First-principles data

1. MgAu<sub>4</sub>CuAl<sub>2</sub> intermetallic [R-3m, No. 166], neutral V<sub>Mg</sub>, relative to the pure elements, supercell of 32 atoms: r²SCAN defect formation enthalpy ΔH<sub>f</sub> 0.99 eV